{"formula": "substitutional Cl at the O site in amorphous Ga₂O₃", "case": "at an O site originally bonded to Ga at 1.81 Å, Ga at 1.89 Å, Ga at 1.90 Å", "xc": "HSE06 (relaxed in HSE06)", "remark": "a learned potential made the glass; not checked against measurements; one site in one model; includes a lasting rearrangement of the glass", "Fermi level, counted upwards from the conduction band minimum, at which the ion takes two electrons and parts into a neutral O vacancy and a distant ion (charge +1) [eV]": -0.37}
{"formula": "F on O's site in amorphous Ga-Zn oxide (Ga:Zn = 5:1)", "case": "at an O site originally bonded to Ga at 1.87 Å, Ga at 1.93 Å, Ga at 1.95 Å", "xc": "r2SCAN", "remark": "a learned potential made the glass; not checked against measurements; one site in one model; includes a lasting rearrangement of the glass", "Fermi level, counted upwards from the conduction band minimum, at which the ion takes two electrons and parts into a neutral O vacancy and a distant ion (charge +1) [eV]": 0.42}
{"formula": "F occupying the oxygen site in a-InGaZnO₄ cooled from the melt at 270 K/ps", "case": "at an O site originally bonded to Ga at 1.87 Å, Zn at 2.03 Å, Zn at 2.05 Å, In at 2.26 Å", "xc": "r2SCAN", "remark": "a learned potential made the glass; not checked against measurements; one site in one model; may include the glass's own relaxation; includes a lasting rearrangement of the glass", "Fermi level, counted upwards from the conduction band minimum, at which the ion takes two electrons and parts into a neutral O vacancy and a distant ion (charge +1) [eV]": 0.83}
{"formula": "F on O's site in amorphous In-Ga oxide (In:Ga = 1:1)", "case": "at an O site originally bonded to Ga at 1.98 Å, Ga at 2.04 Å, In at 2.16 Å, In at 2.54 Å", "xc": "HSE06", "remark": "a learned potential made the glass; not checked against measurements; one site in one model", "Fermi level, counted upwards from the conduction band minimum, at which the ion takes two electrons and parts into a neutral O vacancy and a distant ion (charge +1) [eV]": 0.88}
{"formula": "Cl on O's site in amorphous In-Ga-Zn oxide (In:Ga:Zn = 2:1:1)", "case": "at an O site originally bonded to Zn at 1.99 Å, Zn at 2.02 Å, In at 2.15 Å, In at 2.17 Å", "xc": "DD-PBE0", "remark": "a learned potential made the glass; not checked against measurements; one site in one model", "Fermi level, counted upwards from the conduction band minimum, at which the ion takes two electrons and parts into a neutral O vacancy and a distant ion (charge +1) [eV]": -0.15}
{"formula": "Cl_O in amorphous In-Ga-Zn-O (In:Ga:Zn = 1:3:2)", "case": "at an O site originally bonded to Ga at 1.82 Å, Zn at 1.99 Å, Zn at 2.00 Å, Zn at 2.02 Å", "xc": "r2SCAN", "remark": "a learned potential made the glass; not checked against measurements; one site in one model", "Fermi level, counted upwards from the conduction band minimum, at which the ion takes two electrons and parts into a neutral O vacancy and a distant ion (charge +1) [eV]": 0.18}
{"formula": "F on O's site in amorphous In-Ga-Zn oxide (In:Ga:Zn = 5:1:3)", "case": "at an O site originally bonded to Zn at 1.90 Å, Zn at 2.10 Å, In at 2.11 Å, In at 2.15 Å", "xc": "HSE06", "remark": "a learned potential made the glass; not checked against measurements; one site in one model", "Fermi level, counted upwards from the conduction band minimum, at which the ion takes two electrons and parts into a neutral O vacancy and a distant ion (charge +1) [eV]": 0.80}
{"formula": "chlorine incorporated in place of oxygen in an amorphous In-Zn-O network (In-to-Zn ratio of 1 to 2)", "case": "at an O site originally bonded to Zn at 1.96 Å, Zn at 2.03 Å, In at 2.06 Å, In at 2.46 Å", "xc": "r2SCAN", "remark": "a learned potential made the glass; not checked against measurements; one site in one model; includes a lasting rearrangement of the glass", "Fermi level, counted upwards from the conduction band minimum, at which the ion takes two electrons and parts into a neutral O vacancy and a distant ion (charge +1) [eV]": 0.76}
{"formula": "fluorine incorporated in place of oxygen in an amorphous In-Ga-O network (In-to-Ga ratio of 2 to 1)", "case": "at an O site originally bonded to In at 2.08 Å, In at 2.14 Å, In at 2.15 Å, In at 2.40 Å", "xc": "r2SCAN", "remark": "a learned potential made the glass; not checked against measurements; one site in one model", "Fermi level, counted upwards from the conduction band minimum, at which the ion takes two electrons and parts into a neutral O vacancy and a distant ion (charge +1) [eV]": 1.17}
{"formula": "fluorine incorporated in place of oxygen in an amorphous In-Zn-O network (In-to-Zn ratio of 5 to 1)", "case": "at an O site originally bonded to Zn at 1.87 Å, Zn at 1.91 Å, In at 2.03 Å", "xc": "HISS", "remark": "a learned potential made the glass; not checked against measurements; one site in one model", "Fermi level, counted upwards from the conduction band minimum, at which the ion takes two electrons and parts into a neutral O vacancy and a distant ion (charge +1) [eV]": 0.66}
{"formula": "F on O's site in amorphous In-Ga-Zn oxide (In:Ga:Zn = 2:1:3)", "case": "at an O site originally bonded to Zn at 1.85 Å, Zn at 2.10 Å, In at 2.15 Å", "xc": "DD-PBE0", "remark": "a learned potential made the glass; not checked against measurements; one site in one model", "Fermi level, counted upwards from the conduction band minimum, at which the ion takes two electrons and parts into a neutral O vacancy and a distant ion (charge +1) [eV]": 0.44}
{"formula": "fluorine incorporated in place of oxygen in an amorphous Ga-Zn-O network (Ga-to-Zn ratio of 1 to 5)", "case": "at an O site originally bonded to Zn at 1.89 Å, Zn at 1.94 Å, Zn at 1.96 Å, Zn at 2.19 Å", "xc": "DD-PBE0", "remark": "a learned potential made the glass; not checked against measurements; one site in one model", "Fermi level, counted upwards from the conduction band minimum, at which the ion takes two electrons and parts into a neutral O vacancy and a distant ion (charge +1) [eV]": -0.42}
{"formula": "fluorine incorporated in place of oxygen in an amorphous Ga-Zn-O network (Ga-to-Zn ratio of 1 to 1)", "case": "at an O site originally bonded to Ga at 1.80 Å, Ga at 1.83 Å, Zn at 1.95 Å", "xc": "HISS", "remark": "a learned potential made the glass; not checked against measurements; one site in one model", "Fermi level, counted upwards from the conduction band minimum, at which the ion takes two electrons and parts into a neutral O vacancy and a distant ion (charge +1) [eV]": -0.17}
{"formula": "fluorine incorporated in place of oxygen in an amorphous Ga-Zn-O network (Ga-to-Zn ratio of 2 to 1)", "case": "at an O site originally bonded to Ga at 1.84 Å, Ga at 1.88 Å, Zn at 1.96 Å", "xc": "r2SCAN", "remark": "a learned potential made the glass; not checked against measurements; one site in one model; includes a lasting rearrangement of the glass", "Fermi level, counted upwards from the conduction band minimum, at which the ion takes two electrons and parts into a neutral O vacancy and a distant ion (charge +1) [eV]": 0.59}
{"formula": "Cl on O's site in amorphous In-Ga-Zn oxide (In:Ga:Zn = 2:1:2)", "case": "at an O site originally bonded to Zn at 2.01 Å, In at 2.08 Å, In at 2.19 Å, In at 2.24 Å", "xc": "HSE06", "remark": "a learned potential made the glass; not checked against measurements; one site in one model", "Fermi level, counted upwards from the conduction band minimum, at which the ion takes two electrons and parts into a neutral O vacancy and a distant ion (charge +1) [eV]": 0.13}
{"formula": "fluorine incorporated in place of oxygen in an amorphous Ga-Zn-O network (Ga-to-Zn ratio of 1 to 2)", "case": "mean over sites", "xc": "HSE06 (relaxed in HSE06)", "remark": "a learned potential made the glass; not checked against measurements", "Fermi level, counted upwards from the conduction band minimum, at which the ion takes two electrons and parts into a neutral O vacancy and a distant ion (charge +1) [eV]": 0.21}
{"formula": "Cl_O in amorphous In-Ga-Zn-O (In:Ga:Zn = 3:1:1)", "case": "at an O site originally bonded to In at 2.10 Å, In at 2.18 Å, In at 2.23 Å, In at 2.40 Å", "xc": "DD-PBE0", "remark": "a learned potential made the glass; not checked against measurements; one site in one model; includes a lasting rearrangement of the glass", "Fermi level, counted upwards from the conduction band minimum, at which the ion takes two electrons and parts into a neutral O vacancy and a distant ion (charge +1) [eV]": 1.09}
{"formula": "fluorine incorporated in place of oxygen in an amorphous In-Ga-O network (In-to-Ga ratio of 3 to 1)", "case": "at an O site originally bonded to In at 2.14 Å, In at 2.19 Å, In at 2.28 Å", "xc": "HISS", "remark": "a learned potential made the glass; not checked against measurements; one site in one model", "Fermi level, counted upwards from the conduction band minimum, at which the ion takes two electrons and parts into a neutral O vacancy and a distant ion (charge +1) [eV]": 0.67}
{"formula": "chlorine incorporated in place of oxygen in an amorphous In-Zn-O network (In-to-Zn ratio of 1 to 3)", "case": "mean over sites", "xc": "r2SCAN", "remark": "a learned potential made the glass; not checked against measurements; some of the neutral vacancies are shallow in r2SCAN, and may ionise in a larger cell", "Fermi level, counted upwards from the conduction band minimum, at which the ion takes two electrons and parts into a neutral O vacancy and a distant ion (charge +1) [eV]": 0.96}